First-principles data

Calculations on S on O's site next to interstitial H in monoclinic HfO2 (P21/c) (charge 0, spin 1/2, on the O site with 3 Hf at a mean 2.08 Å, about C1 symmetry, nucleus: Hf with 6 O at 2.05 to 2.26 Å, 1 H at 2.36 Å and 1 S at 2.57 Å, 2.36 Å from the atom with the most spin) with PBEsol on HSE06 geometries (remark: this charge is never the stable one; the isotropic part lacks core polarization) yield an isotropic component of the ¹⁷⁷Hf hyperfine tensor of -6.79 MHz and an axial part (A∥ − A_iso)/2 of the ¹⁷⁷Hf hyperfine tensor of -0.49 MHz.